Task: estimate the DFT-r2SCAN result for an extra Ag atom in fluorosilicate glass (SiOF) with 7% F (charge 0, mean over cells) (remark: not checked against measurements; the glass is a bond-switching model).
Answer: diffusion barrier for 10 Å of travel starting at the global-minimum site 0.80 eV

Task: estimate the r²SCAN+rVV10 on r²SCAN geometries result for a-SiOₓ, x = 1.75, with a single In interstitial (charge +1, mean over cells) (remark: not checked against measurements; the glass is a bond-switching model).
Answer: diffusion barrier for 10 Å of travel starting at the global-minimum site 1.10 eV

Task: estimate the DFT-r2SCAN result for an additional potassium atom in the amorphous HfO₂ matrix (charge +1, mean over cells) (remark: not checked against measurements; a learned potential made the glass; a lower path may be missing; may be too low, as a lower state was found).
Answer: diffusion barrier for 10 Å of travel starting at the global-minimum site 4.44 eV

Task: estimate the PBEsol on r²SCAN geometries result for one Co interstitial in carbon-doped oxide (SiCOH) with one in four bridges being CH₂ (charge 0, mean over cells) (remark: not checked against measurements; the glass is a bond-switching model; an electronic state is unsure).
Answer: diffusion barrier for 10 Å of travel starting at the global-minimum site 1.59 eV

Q: What does r²SCAN+rVV10 on r²SCAN geometries give for an additional titanium atom in the amorphous Al₂O₃ matrix (charge 0, mean over cells) (remark: not checked against measurements; a learned potential made the glass; charge or spin leaves the guest in some cells; a lower path may be missing)?
A: The diffusion barrier for 10 Å of travel starting at the global-minimum site is 2.92 eV.

Task: estimate the DD-PBE0 on r²SCAN geometries result for an extra Y atom in hydrogenated amorphous silicon carbide (SiC:H) with 42% H (charge +1, mean over cells) (remark: not checked against measurements; the glass is a bond-switching model; a lower path may be missing).
Answer: diffusion barrier for 10 Å of travel starting at the global-minimum site 3.12 eV

Q: What does DFT-r2SCAN give for an added Ag atom in a-SiCN:H (H content 21 at.%) (charge 0, mean over cells) (remark: not checked against measurements; the glass is a bond-switching model; charge or spin leaves the guest in some cells; the guest binds to a flaw of the glass in some cells; a lower path may be missing)?
A: The diffusion barrier for 10 Å of travel starting at the global-minimum site is 2.16 eV.

Task: estimate the DFT-r2SCAN result for an additional molybdenum atom in the amorphous ZrSiO₄ matrix (charge 0, mean over cells) (remark: not checked against measurements; a learned potential made the glass; charge or spin leaves the guest in some cells).
Answer: diffusion barrier for 10 Å of travel starting at the global-minimum site 2.26 eV